## Rb2PbSn (C2/c), start: r²SCAN
derived from DFT (r2SCAN) results
Eg (r2SCAN starting point of G0W0): 0.82 eV

## VAl₂Cd₄Li₅S₁₂ (P2, monoclinic)
derived from DFT (r2SCAN) results
Eg (r2SCAN starting point of G0W0): 0.99 eV

## K₃NaAg₄N₄O₁₂F₄ (Pm, monoclinic), start: r²SCAN
derived from DFT (r2SCAN) results
Eg (r2SCAN starting point of G0W0): 1.91 eV

## SnPb₃Cs₆Te (P6₃mc, hexagonal), start: r²SCAN
derived from DFT (r2SCAN) results
Eg (r2SCAN starting point of G0W0): 1.21 eV

## Cs2PbSn (C2/c), start: r²SCAN
derived from DFT (r2SCAN) results
Eg (r2SCAN starting point of G0W0): 1.20 eV

## Sn₂Pb₂RbCs₃ (Cc, monoclinic), start: r²SCAN
derived from DFT (r2SCAN) results
Eg (r2SCAN starting point of G0W0): 1.02 eV

## In₄Ba₆NHOF₂₄ (P1, triclinic), start: r²SCAN
derived from DFT (r2SCAN) results
Eg (r2SCAN starting point of G0W0): 1.77 eV

## TlRbI₂Br₂ (Pnna, orthorhombic), start: r²SCAN
derived from DFT (r2SCAN) results
Eg (r2SCAN starting point of G0W0): 1.91 eV